Relaxed structures from a DFT study of these cases:
- MoCl5 adsorbed on a full inhibitor layer of ethanol (bound by EtOH + OH* → C2H5O* + H2O; 5.9 per nm²) on amorphous HfO2 with 6.7 OH per nm²
- the reaction O-H* + MoCl5 → O-MoCl4* + HCl at a full inhibitor layer of ethanol (bound by EtOH + OH* → C2H5O* + H2O; 5.9 per nm²) on amorphous HfO2 with 6.7 OH per nm²
- the reaction [C2H5O]* + MoCl5 → Cl* + [C2H5O]MoCl4 at a full inhibitor layer of ethanol (bound by EtOH + OH* → C2H5O* + H2O; 5.9 per nm²) on amorphous HfO2 with 6.7 OH per nm²
- the reaction MoCl5 → MoCl4* + Cl* at a full inhibitor layer of ethanol (bound by EtOH + OH* → C2H5O* + H2O; 5.9 per nm²) on amorphous HfO2 with 6.7 OH per nm²
- MoCl5 adsorbed on a full inhibitor layer of ethanol (bound by EtOH + OH* → C2H5O* + H2O; 5.9 per nm²), less one molecule per cell, on amorphous HfO2 with 6.7 OH per nm²
- the reaction O-H* + MoCl5 → O-MoCl4* + HCl at a full inhibitor layer of ethanol (bound by EtOH + OH* → C2H5O* + H2O; 5.9 per nm²), less one molecule per cell, on amorphous HfO2 with 6.7 OH per nm²
- the reaction [C2H5O]* + MoCl5 → Cl* + [C2H5O]MoCl4 at a full inhibitor layer of ethanol (bound by EtOH + OH* → C2H5O* + H2O; 5.9 per nm²), less one molecule per cell, on amorphous HfO2 with 6.7 OH per nm²
- the reaction MoCl5 → MoCl4* + Cl* at a full inhibitor layer of ethanol (bound by EtOH + OH* → C2H5O* + H2O; 5.9 per nm²), less one molecule per cell, on amorphous HfO2 with 6.7 OH per nm²

They can include metastable forms and reference structures, such as a clean host or a free molecule. Learned potentials proposed many of the starting structures, and made any amorphous part.

A slab (C12H38Hf28O63), relaxed in r2SCAN+rVV10 with the first 49 atoms held:
141
Lattice="11.0452 0 0 -0.3012 10.8186 0 0 0 30" pbc="T T F"
H 3.936 6.808 6
O 4.147 7.473 6.655
H 0.503 1.544 7.021
H 2.618 3.776 7.005
O 1.034 0.885 7.479
O 1.971 3.436 7.627
H 6.892 8.544 7.691
O 1.544 9.102 7.87
O 9.528 8.735 8.066
Hf 3.057 7.979 8.209
H 4.377 10.627 8.22
O 2.018 6.307 8.3
O 4.565 9.685 8.312
O 6.901 8.257 8.61
Hf -0.088 9.996 8.559
O 10.165 4.413 8.75
Hf 2.333 1.742 8.914
O 4.261 1.958 8.916
Hf 1.026 4.792 8.981
H 6.879 6.044 8.958
O 9.872 0.572 9.287
O 6.962 5.309 9.578
O 7.571 2.533 9.751
Hf 8.725 8.243 9.782
O 1.72 0.124 9.932
Hf 5.617 9.168 10.042
O 1.548 3.061 10.13
Hf 8.717 4.309 10.109
O 3.958 7.954 10.117
Hf 5.618 2.347 10.356
O 9.403 6.454 10.389
O 10.53 9.066 10.431
O 5.564 0.263 10.567
Hf 8.797 1.012 10.78
O 7.66 9.826 10.836
O 0.983 5.385 10.872
O 5.046 4.194 10.951
O 6.887 7.56 10.973
O 9.74 2.813 11.216
Hf 6.206 5.764 11.69
O 1.466 8.172 11.661
Hf 0.733 10.249 11.7
Hf -0.152 6.857 11.828
Hf 0.517 3.438 11.92
O 7.726 4.499 11.956
O 4.279 2.079 12.061
O 6.846 1.814 12.203
Hf 3.387 7.977 12.179
O 5.192 9.052 12.168
O 9.973 0.183 12.259
O 1.001 1.497 12.36
O 4.177 6.122 12.355
Hf 5.164 0.301 12.634
O 10.283 5.04 12.595
O 2.782 10.192 12.555
Hf 4.04 3.951 12.825
O 9.407 8.106 12.807
Hf 7.38 8.678 12.751
O 2.066 4.024 13.154
O 6.757 6.88 13.467
O 6.719 10.461 13.466
Hf 7.473 3.157 13.589
O 5.8 4.317 13.635
O 0.443 9.913 13.731
O 0.398 6.875 13.905
Hf 10.781 1.071 13.996
O -0.056 3.162 14.22
O 3.021 8.111 14.239
O 8.856 1.754 14.289
O 4.479 0.039 14.534
Hf 10.249 5.156 14.577
O 3.841 2.762 14.805
O 8.3 4.707 14.848
Hf 10.158 8.613 14.751
Hf 2.251 10.094 14.752
O 7.913 8.749 14.874
O 6.522 1.873 14.995
H 5.697 5.008 15.004
Hf 7.881 0.152 15.129
O 1.54 1.226 15.098
Hf 1.873 3.344 15.115
O 3.219 5.19 15.175
Hf 1.936 6.801 15.347
Hf 7.484 6.668 15.395
O 9.603 10.526 15.39
O 9.514 6.844 15.618
O 0.771 5.05 15.817
Hf 4.828 1.464 15.936
O 5.816 5.472 15.905
O 1.001 8.628 15.858
O 6.468 0.004 16.675
O 3.082 10.805 16.695
Hf 4.178 4.889 16.994
H 5.933 9.95 17.015
H 7.344 3.044 17.08
O 2.58 3.437 17.165
O 2.979 6.693 17.181
O 7.117 7.379 17.221
O 5.292 3.008 17.325
H 8.195 9.114 17.543
H 0.282 2.119 17.619
H 10.833 3.824 17.629
H 1.917 1.016 17.698
H 3.105 8.661 17.71
C 2.562 0.151 17.85
C 6.609 3.187 17.882
H 1.606 10.099 17.94
C 7.894 8.186 18.062
C 0.35 3.063 18.167
H 6.699 4.222 18.226
C 2.992 7.693 18.202
H 8.829 7.67 18.327
C 1.794 3.495 18.367
H 0.856 7.858 18.386
H 6.83 1.199 18.701
H 1.81 4.522 18.75
H 3.874 7.534 18.823
O 4.515 5.21 18.887
H 4.036 1.227 19.008
C 6.86 2.237 19.033
C 1.721 7.655 19.021
C 3.413 0.331 19.09
H 2.288 2.861 19.111
H 10.925 2.91 19.142
H 6.202 9.065 19.088
H 3.772 10.292 19.244
C 7.133 8.541 19.326
H 7.847 2.432 19.46
H 1.587 6.678 19.49
H 6.117 2.378 19.817
H 1.756 8.409 19.812
H 6.875 7.633 19.875
H 2.783 0.44 19.977
H 7.73 9.186 19.975
C 4.383 5.574 20.227
H 4.904 6.525 20.405
H 3.325 5.744 20.468
H 4.436 3.562 21.004
H 6.011 4.371 20.974
C 4.946 4.516 21.157
H 4.811 4.816 22.198

A slab (C12Cl5H38Hf28MoO63, net moment 1 μB), relaxed in r2SCAN+rVV10 with the first 49 atoms held:
147
Lattice="11.0452 0 0 -0.3012 10.8186 0 0 0 30" pbc="T T F"
H 3.936 6.808 6
O 4.147 7.473 6.655
H 0.503 1.544 7.021
H 2.618 3.776 7.005
O 1.034 0.885 7.479
O 1.971 3.436 7.627
H 6.892 8.544 7.691
O 1.544 9.102 7.87
O 9.528 8.735 8.066
Hf 3.057 7.979 8.209
H 4.377 10.627 8.22
O 2.018 6.307 8.3
O 4.565 9.685 8.312
O 6.901 8.257 8.61
Hf -0.088 9.996 8.559
O 10.165 4.413 8.75
Hf 2.333 1.742 8.914
O 4.261 1.958 8.916
Hf 1.026 4.792 8.981
H 6.879 6.044 8.958
O 9.872 0.572 9.287
O 6.962 5.309 9.578
O 7.571 2.533 9.751
Hf 8.725 8.243 9.782
O 1.72 0.124 9.932
Hf 5.617 9.168 10.042
O 1.548 3.061 10.13
Hf 8.717 4.309 10.109
O 3.958 7.954 10.117
Hf 5.618 2.347 10.356
O 9.403 6.454 10.389
O 10.53 9.066 10.431
O 5.564 0.263 10.567
Hf 8.797 1.012 10.78
O 7.66 9.826 10.836
O 0.983 5.385 10.872
O 5.046 4.194 10.951
O 6.887 7.56 10.973
O 9.74 2.813 11.216
Hf 6.206 5.764 11.69
O 1.466 8.172 11.661
Hf 0.733 10.249 11.7
Hf -0.152 6.857 11.828
Hf 0.517 3.438 11.92
O 7.726 4.499 11.956
O 4.279 2.079 12.061
O 6.846 1.814 12.203
Hf 3.387 7.977 12.179
O 5.192 9.052 12.168
O 9.961 0.187 12.25
O 0.994 1.497 12.349
O 4.192 6.127 12.366
O 2.783 10.187 12.537
Hf 5.169 0.303 12.643
O 10.278 5.046 12.587
Hf 4.041 3.949 12.837
O 9.394 8.108 12.817
Hf 7.385 8.701 12.753
O 2.067 4.026 13.148
O 6.79 6.861 13.468
O 6.727 10.462 13.504
Hf 7.456 3.136 13.598
O 5.797 4.322 13.66
O 0.443 9.9 13.717
O 0.384 6.874 13.91
Hf 10.762 1.076 13.979
O -0.069 3.177 14.206
O 3.009 8.11 14.235
O 8.843 1.766 14.347
O 4.451 0.031 14.52
Hf 10.249 5.164 14.568
Hf 2.236 10.092 14.746
O 3.827 2.766 14.824
O 8.275 4.749 14.82
Hf 10.165 8.601 14.759
O 7.872 8.711 14.911
O 6.49 1.86 14.974
O 1.516 1.23 15.071
Hf 1.859 3.344 15.113
H 5.69 5.02 15.051
Hf 7.872 0.145 15.199
O 3.209 5.182 15.173
Hf 7.473 6.648 15.335
O 9.594 10.502 15.284
Hf 1.948 6.8 15.36
O 9.483 6.834 15.641
O 0.754 5.073 15.819
Hf 4.807 1.434 15.943
O 5.815 5.503 15.945
O 0.98 8.617 15.857
O 6.384 0.039 16.665
O 3.022 10.812 16.678
Hf 4.136 4.861 17.025
O 2.481 3.481 17.16
O 3.043 6.723 17.16
H 0.256 2.095 17.294
H 7.775 3.643 17.273
H 6.005 10.163 17.331
O 5.166 2.955 17.367
H 10.629 3.714 17.55
H 1.776 0.975 17.605
Cl 6.877 7.568 17.711
H 3.296 8.689 17.687
C 2.449 0.143 17.803
H 1.527 10.066 17.877
C 0.218 2.941 17.986
Cl 8.924 10.461 18.1
H 10.64 6.209 18.17
C 3.134 7.73 18.183
H 6.523 1.719 18.316
C 1.612 3.47 18.304
C 7.319 3.709 18.266
C 6.161 2.748 18.391
H 6.99 4.737 18.434
H 1.015 8.029 18.421
H 8.963 5.714 18.466
H 1.544 4.488 18.702
H 4.012 7.508 18.789
H 10.783 2.564 18.891
O 4.391 5.133 18.925
C 9.834 6.202 18.909
H 3.835 1.279 19.012
H 8.073 3.458 19.017
C 1.88 7.742 19.023
C 3.226 0.372 19.079
H 2.088 2.85 19.069
O 9.475 7.562 19.134
H 3.589 10.354 19.296
H 5.678 2.855 19.363
H 1.714 6.748 19.439
Mo 8.245 8.78 19.616
Cl 6.213 9.907 19.826
H 2.539 0.49 19.921
H 1.972 8.444 19.854
H 10.555 4.543 20.036
C 10.24 5.569 20.223
C 4.642 4.964 20.298
H 5.727 4.982 20.457
H 4.281 3.972 20.603
H 0.023 6.114 20.675
H 9.407 5.556 20.921
H 4.336 7.017 20.906
H 2.907 5.977 21.102
C 3.995 6.017 21.174
Cl 7.345 7.251 21.152
Cl 9.368 9.864 21.266
H 4.273 5.84 22.215

A slab (C10ClH33Hf28O62), relaxed in r2SCAN+rVV10 with the first 49 atoms held:
134
Lattice="11.0452 0 0 -0.3012 10.8186 0 0 0 30" pbc="T T F"
H 3.936 6.808 6
O 4.147 7.473 6.655
H 0.503 1.544 7.021
H 2.618 3.776 7.005
O 1.034 0.885 7.479
O 1.971 3.436 7.627
H 6.892 8.544 7.691
O 1.544 9.102 7.87
O 9.528 8.735 8.066
Hf 3.057 7.979 8.209
H 4.377 10.627 8.22
O 2.018 6.307 8.3
O 4.565 9.685 8.312
O 6.901 8.257 8.61
Hf -0.088 9.996 8.559
O 10.165 4.413 8.75
Hf 2.333 1.742 8.914
O 4.261 1.958 8.916
Hf 1.026 4.792 8.981
H 6.879 6.044 8.958
O 9.872 0.572 9.287
O 6.962 5.309 9.578
O 7.571 2.533 9.751
Hf 8.725 8.243 9.782
O 1.72 0.124 9.932
Hf 5.617 9.168 10.042
O 1.548 3.061 10.13
Hf 8.717 4.309 10.109
O 3.958 7.954 10.117
Hf 5.618 2.347 10.356
O 9.403 6.454 10.389
O 10.53 9.066 10.431
O 5.564 0.263 10.567
Hf 8.797 1.012 10.78
O 7.66 9.826 10.836
O 0.983 5.385 10.872
O 5.046 4.194 10.951
O 6.887 7.56 10.973
O 9.74 2.813 11.216
Hf 6.206 5.764 11.69
O 1.466 8.172 11.661
Hf 0.733 10.249 11.7
Hf -0.152 6.857 11.828
Hf 0.517 3.438 11.92
O 7.726 4.499 11.956
O 4.279 2.079 12.061
O 6.846 1.814 12.203
Hf 3.387 7.977 12.179
O 5.192 9.052 12.168
O 9.959 0.182 12.267
O 0.992 1.493 12.355
O 4.186 6.125 12.355
O 2.784 10.191 12.547
Hf 5.156 0.299 12.637
O 10.282 5.041 12.591
Hf 7.389 8.7 12.741
Hf 4.04 3.955 12.83
O 9.408 8.109 12.799
O 2.069 4.004 13.153
O 6.779 6.876 13.474
O 6.715 10.467 13.47
Hf 7.474 3.147 13.586
O 5.804 4.317 13.628
O 0.442 9.914 13.731
O 0.385 6.877 13.91
Hf 10.782 1.073 13.999
O -0.06 3.167 14.219
O 3.014 8.11 14.236
O 8.859 1.761 14.305
O 4.475 0.027 14.536
Hf 10.242 5.163 14.572
O 8.278 4.741 14.819
Hf 10.157 8.613 14.753
Hf 2.247 10.085 14.76
O 3.856 2.779 14.859
O 7.914 8.751 14.852
O 6.518 1.877 14.984
H 5.732 4.968 14.983
Hf 7.885 0.156 15.139
O 1.54 1.233 15.092
Hf 1.871 3.347 15.126
O 3.228 5.204 15.138
Hf 7.463 6.676 15.355
Hf 1.937 6.792 15.354
O 9.603 10.524 15.39
O 9.481 6.846 15.617
O 0.763 5.059 15.804
Hf 4.844 1.435 15.947
O 5.84 5.44 15.887
O 0.997 8.626 15.856
O 6.51 0.054 16.71
O 3.069 10.79 16.692
Hf 4.188 4.866 16.975
H 7.839 3.228 17.136
H 6.092 10.004 17.127
O 2.526 3.496 17.168
O 2.938 6.627 17.205
O 5.168 2.925 17.409
Cl 6.811 7.728 17.522
H 1.911 1.002 17.711
H 0.238 2.171 17.66
H 10.817 3.886 17.697
C 2.545 0.124 17.847
H 3.056 8.577 17.802
H 1.578 10.077 17.915
C 7.44 3.538 18.105
H 7.262 4.615 18.071
C 0.33 3.109 18.217
C 2.91 7.597 18.259
C 6.17 2.782 18.431
C 1.783 3.51 18.395
H 0.76 7.737 18.354
H 6.393 1.716 18.539
H 1.833 4.516 18.824
O 4.736 5.281 18.781
H 8.191 3.337 18.873
H 3.758 7.406 18.914
C 1.604 7.546 19.02
C 3.389 0.262 19.098
H 4.009 1.162 19.051
H 2.287 2.832 19.092
H 10.92 2.954 19.197
H 3.748 10.219 19.224
H 5.741 3.135 19.372
H 1.464 6.572 19.492
H 1.599 8.305 19.806
H 2.752 0.342 19.983
C 5.225 5.705 20.018
H 5.422 6.784 19.992
H 6.194 5.222 20.205
H 3.298 5.873 20.977
C 4.252 5.365 21.132
H 4.064 4.29 21.159
H 4.652 5.671 22.101
